Computed values

1. the reaction cyclo[CH(SiH3)CHCHCHCH]* → cyclo[CH(SiH2)CHCHCHCH]* + H* on Si-terminated NiSi2(111): harmonic transition-state theory on RPBE//rev-vdW-DF2 log10 of the forward rate constant in s⁻¹ (200 °C) -4.7, log10 of the forward rate constant in s⁻¹ (300 °C) -1.8, log10 of the forward rate constant in s⁻¹ (400 °C) 0.3, log10 of the backward rate constant in s⁻¹ (300 °C, per site at unit coverages) -4.0, log10 of the reaction probability per collision from the gas (300 °C) -18.8
2. F⁻-promoted hydrolytic rupture of the silicon–silicon bond in a SiH₂(SiH₃)-SiH₃ cluster representing silicon in aqueous medium, 1 M etchant, +3 explicit H2O, direct reaction, no adduct formed: ωB97M-V/SMD//B3LYP-D4 (remark: this method missed its lab check; rough, as its top isn't a saddle) gas-phase electronic part of the Gibbs energy barrier at 25 °C 15.6 kJ/mol, continuum solvation part of the Gibbs energy barrier at 25 °C 47.6 kJ/mol, zero-point part of the Gibbs energy barrier at 25 °C -2.6 kJ/mol, thermal enthalpy part of the Gibbs energy barrier at 25 °C 0.6 kJ/mol, entropic (-TΔS) part of the Gibbs energy barrier at 25 °C 48.5 kJ/mol
3. Ru(0001) slab with an ordered (2×2) overlayer of O adatoms in threefold hcp positions (¼ monolayer), C atom (bonded to 2 H, N and C; C-N 1.41 Å, C-C 1.52 Å) of intact adsorbed trimethyl(pyrrolidino)silane, θ = 0.99 nm⁻²: r2SCAN+rVV10 shortest bond length C-H 1.09 Å, longest bond length C-H 1.20 Å, height above the adsorbate-free surface's top heavy atom 1.9 Å
4. zinc-blende InP (F-43m), O on P's site next to P on In's site, in its lowest form at each charge: DD-r2SCAN transition level above valence band (+3/+1) 0.08 eV, pressure coefficient of the transition level's height above the valence band (+3/+1) -90 meV/GPa, pressure coefficient of the transition level's depth below the conduction band (+3/+1) 178 meV/GPa
5. the reaction CH3N* → CH2N* + H* on Si-terminated ZrSi2(021) (axes c < a < b): r2SCAN+rVV10//rev-vdW-DF2 (remark: not checked against measurements) reaction energy (each species adsorbed separately) 0.21 eV
6. W(OH)F₄ adsorbed on Si-terminated t-WSi₂(112): RPBE//rev-vdW-DF2 (remark: the same calculation in rev-vdW-DF2 missed its lab check; some starts fell apart, so it may be short-lived) formation energy (against W(s), HF(g), H2O(g) and H2(g)) -2.17 eV
7. gas-phase ligand exchange between RhCl(PF₃)₂ and BH₃ to form RhH(PF₃)₂ and BH₂Cl: CCSD(T)//ωB97X-D3(BJ) (remark: not checked against measurements) reaction enthalpy at 298 K 2.7 kJ/mol
8. organosilicate glass (SiCOH) with one methyl group to each Si (modelled as Si22C22O33H66), reaction Si-CH3 + HF → Si-F + CH4 of one molecule with one Si-CH3 bond, at one 1.85 Å bond picked for a low transition state, with the attacked Si bonded to 2 O and 2 C, and the leaving C to 3 H and 1 Si at angles of 111°, 111° and 113° to the bond: r2SCAN+rVV10 (remark: not checked against measurements; the glass is a bond-switching model) energy of the molecule beside the bond before it reacts (relative to the free gas and the empty glass) -0.52 eV
9. B20 CoSi, As_{Si}: RPBE (remark: not checked against measurements) isotropic principal value of the elastic dipole (positive if it expands the crystal) 4.4 eV
10. perovskite modification of GdScO₃, monodomain P21/m phase under -3% (001) epitaxial strain, pseudocubic axes chosen so that a ≤ b, 0 K, lattice vectors fixed: r2SCAN+rVV10 with PBEsol's Born charges and ε∞ (remark: not checked against measurements) mean static permittivity 24.9, static permittivity normal to the film 29.5, static permittivity along a 19.1, static permittivity along b 26.2, static permittivity along c 29.4
11. a-In–Ga–Zn–O with cation ratio In:Ga:Zn = 5:1:3, O atom (bonded to 3 In; 3.00 Å from the defect) (the lower in coupling of 2 such) at an O vacancy (charge 0; the missing O was bonded to 3 In and 1 Zn; nearest metals Zn at 1.6 Å, In at 2.0 Å, In at 2.2 Å, In at 2.4 Å and In at 3.6 Å): LAK on r2SCAN geometries (remark: such values missed their lab check; a learned potential made the glass; it may ionize in a larger cell) quadrupole coupling C_Q of ¹⁷O 3.72 MHz
12. β-Si₃N₄(0001) slab terminated by 6.0 NH₂ and 6.0 NH per square nanometer of surface, surface Si atom (bonded to 3 N, and to O of the adsorbate; 1.4 Å below the adsorbate-free surface's top heavy atom) beside reacted butanal (turned into C4H10NO (with NH2 from the slab, on Si)), θ = 0.67 nm⁻²: r2SCAN+rVV10 (remark: other products may be lower) shortest bond length Si-N 1.71 Å, longest bond length Si-N 1.72 Å, bond length Si-O (to the adsorbate) 1.66 Å